When gadolinium-doped HfO2, antipolar orthorhombic phase (Pbca), 12.5% of cation sites doped, 3.12% of oxygen sites vacant as compensation (coherent with the (111) plane of the polar phase at +2% biaxial strain, in its own most stable orientation, one SQS supercell (Hf28Gd4O62)) is calculated with r2SCAN+rVV10 (remark: not checked against measurements), the film energy relative to the polar orthorhombic phase (Pca2_1) film is -11.9 meV per formula unit.